Computed values

Calculations on a phosphorus substitutional on sulfur (P_S) (site 3 of 5) in triclinic ordered Zr0.6Ti0.4S2 (P-1) (on 1 of 20 sublattice sites) with r2SCAN meta-GGA yield a calculated widest gap near the Fermi level of 0.299 eV and a calculated gap between filled and empty levels of 0.000 eV.

Calculations on a (010) slab of orthorhombic Al2NiRu2Nb (Amm2) (film 4.2 angstroms in thickness) with HSE06 hybrid DFT (remark: doubtful: it includes the strain energy of another functional's geometry) yield a surface energy of 2.3 J/m2.

Calculations on monoclinic ordered In0.2Ga0.4Al0.4P (Cm) with GGA-PBEsol yield a bulk modulus of 82 GPa.

With HSE06 hybrid DFT, we obtain for a neutral native hafnium interstitial (Hf_i) in hexagonal Hf3CaN4 (P6_3/mmc) (48-atom host supercell) a density of states within about 0.4 eV of the Fermi level of 0.207 states/eV per atom.

With r²SCAN+D3(BJ)-ATM, we obtain for Hg substituting for Zn in Au2ZnAt4 (P-42m) (1 in 4) a calculated widest gap near the Fermi level of 0.382 eV and a calculated gap between filled and empty levels of 0.382 eV.

With HSE06 hybrid DFT, we obtain for the (11-20) surface of SrNiAl2 (R3m) (8.4 Å film) (remark: doubtful) a density of states within about 0.2 eV of the Fermi level of 0.401 states/eV per atom.

Calculations on a neutral vacancy on the nickel sublattice (V_Ni) (8-fold site) in hexagonal Ga6Ni4Y (P-6m2) (33-atom host supercell) with r2SCAN meta-GGA yield a mean outward shift of the defect site's first shell of neighbours of -0.013 Å and a largest shift of a host atom of 0.060 Å.

Calculations on a neutral hydrogen interstitial (H_i) in rhombohedral BiTlNa2I6 (R3) (30-atom host supercell) with r²SCAN+D3(BJ) yield a net spin moment of the cell of 1 μB and a largest spin moment on one atom of 0.441 μB.

Calculations on a vanadium substitutional on silicon (site 1 of 3) in trigonal GeSi5C5Sn (P3) (on 1 of 15 sublattice sites) with GGA-PBEsol (remark: doubtful) yield a calculated widest gap near the Fermi level of 0.679 eV.

With optB88-vdW, we obtain for the (100) surface of Co3Ga2Ge2 (Immm) (7.8 Å film) a density of states within about 0.2 eV of the Fermi level of 0.776 states/eV per atom.

With GGA-PBEsol, we obtain for a (110) slab of tetragonal ZnAgAu2 (P4/mmm) (film 4.2 angstroms in thickness) (remark: doubtful) a density of states within about 0.2 eV of the Fermi level of 0.232 states/eV per atom.

With DFT-LDA, we obtain for a neutral vacancy on the yttrium sublattice (V_Y) (next to 3 As and 3 S) in triclinic Y6As2PS3 (P-1) (36-atom cell, chemical potentials of the pure elements) (remark: doubtful: it includes the strain energy of another functional's geometry) a formation energy of 3.4 eV.

Calculations on monoclinic ordered Cd0.8Hg0.2O (C2/m) with r²SCAN+D3(BJ) yield a formation energy of -1.1 eV/atom.

Calculations on a gallium substitutional on indium (Ga_In) in orthorhombic InZnCa (Pnma) (on 1 of 8 sublattice sites) with GGA-PBEsol yield a substitution energy of 0.0 eV.

With DFT-LDA, we obtain for a (100) film of AgCu7 (about 7 Å thick) (remark: doubtful) a work function of 4.8 eV.

With GGA-PBEsol, we obtain for tetragonal Cr2V (I4/mmm) a formation energy of -0.1 eV/atom.